Computed values

compound & system & functional & average bond distance between Ru and the amine N of the ligand [angstrom] & mean Ru–O(water) bond distance [angstrom] & number of H-bonds donated by the solute to the outer waters & number of hydrogen bonds accepted from outer-sphere water molecules \\
\hline
[Ru(C4H13N3)(H2O)3]³⁺(aq) & octahedral, doublet, ligand bound by 3 amine N; ligand, in any protonation state: diethylenetriamine & B3LYP-D4/C-PCM with 12 explicit outer waters & 2.080 & 2.104 & 9 & 2 \\